First-principles data

r2SCAN gives MnAu4Al in C2/m a states at the Fermi level of 0.25 per eV per atom.

r²SCAN+rVV10 predicts that C12H8Eu2N4O14 in No. 15 has an energy of formation of -1.1 eV per atom.

r2SCAN gives Sc4Ag2ZnIn intermetallic in No. 166 a mean Bader basin volume (Sc) of 12.5 Å³, a mean Bader basin volume (Ag) of 27.9 Å³, a mean Bader basin volume (Zn) of 26.0 Å³ and a mean Bader basin volume (In) of 30.5 Å³.

r2SCAN predicts that ScZr3Co4 intermetallic in No. 47 has a log moment slope with log volume of 1.53 and a hydrostatic bulk modulus of 128 GPa.